[PET-OMat-S (machine-learned potential)] CeHf in R-3m: lowest Γ-point phonon frequency excluding acoustic modes (imaginary reported as negative) = 41.20 cm-1